{"formula": "(101) chalcopyrite CuAlSe2 surface", "case": "Se-terminated, with Al, Se and Al beneath, from the bulk band edges", "xc": "r²SCAN", "ionization energy [eV]": 5.39}
{"formula": "wurtzite MgSe", "sg": "P63mc", "case": "(21-30) surface, ending in MgSe over MgSe, from the bulk band edges", "xc": "r2SCAN+rVV10", "ionization energy [eV]": 6.59}
{"formula": "NaLa2IrO6", "sg": "P21/c", "case": "(010) surface, ending in O over O and La, from the bulk band edges", "xc": "HSE", "ionization energy [eV]": 5.44}
{"formula": "(100) beta-BaMo2TeO9 surface", "case": "terminated by O (out of 3 O), with 2 O (out of 3 O) and Mo2O beneath, from the bulk band edges", "xc": "r²SCAN", "ionization energy [eV]": 8.47}
{"formula": "rubidium niobium oxide RbNbO3", "sg": "P-1", "case": "(01-1) face, terminated by half a layer of Rb, with O beneath, from the bulk band edges", "xc": "HSE", "ionization energy [eV]": 5.56}
{"formula": "Ag(AsF6)2", "sg": "P-1", "case": "(2-10) surface, ending in 2 F (out of Ag(AsF6)2) over AgAs2F10 (out of Ag(AsF6)2) and Ag(AsF6)2, from the bulk band edges", "xc": "HSE", "ionization energy [eV]": 11.31}
{"formula": "terbium indium sulfide Tb3InS6", "sg": "Pnnm", "case": "(100) face, S-terminated, with half a layer of Tb, TbS and 2 S beneath, from the bulk band edges", "xc": "r²SCAN", "remark": "4f levels left out", "ionization energy [eV]": 5.85}
{"formula": "(10-1) CaCO3 surface", "sg": "P-1", "case": "terminated by 2 O, with C beneath, from the bulk band edges", "xc": "HSE", "ionization energy [eV]": 7.61}